{"compound": "CrWO3F", "space_group": "C2", "method": "r2SCAN+U", "ρ [g/cc]": 7.48, "decomposition energy (negative if stable) [meV/atom]": 72}
{"compound": "Hg5Ge2Se8", "space_group": "P-4", "method": "r2SCAN", "ρ [g/cc]": 6.12, "decomposition energy (negative if stable) [meV/atom]": 74, "atomization energy per atom [eV atom⁻¹]": 2.22}
{"compound": "Ca2ErRh2", "space_group": "Immm", "method": "r2SCAN", "ρ [g/cc]": 6.39, "decomposition energy (negative if stable) [meV/atom]": 82, "DOS at the Fermi level [per eV per atom]": 0.43}
{"compound": "FeO(OH)", "space_group": "Pm", "method": "r2SCAN+rVV10", "ρ [g/cc]": 4.03, "decomposition energy (negative if stable) [meV/atom]": 120, "atomization energy per atom [eV atom⁻¹]": 4.60, "measured": "FeO(OH) (goethite (α), Pnma): density 4.27 g/cm³"}
{"compound": "Li2SrTiO4", "space_group": "I-42m", "method": "r2SCAN", "ρ [g/cc]": 3.69, "atomization energy per atom [eV atom⁻¹]": 5.54}
{"compound": "Nb4Rh5As5", "space_group": "I-4", "method": "r2SCAN", "ρ [g/cc]": 8.10, "decomposition energy (negative if stable) [meV/atom]": 17, "atomization energy per atom [eV atom⁻¹]": 5.45}
{"compound": "TaMn4Co10Ge5", "space_group": "I4/m", "method": "r2SCAN", "ρ [g/cc]": 9.48, "decomposition energy (negative if stable) [meV/atom]": 12, "atomization energy per atom [eV atom⁻¹]": 4.65, "DOS at the Fermi level [per eV per atom]": 0.24}
{"compound": "GdAgPb6", "space_group": "Fm-3m", "method": "r2SCAN", "ρ [g/cc]": 11.00, "decomposition energy (negative if stable) [meV/atom]": 83, "atomization energy per atom [eV atom⁻¹]": 3.08, "DOS at the Fermi level [per eV per atom]": 0.61}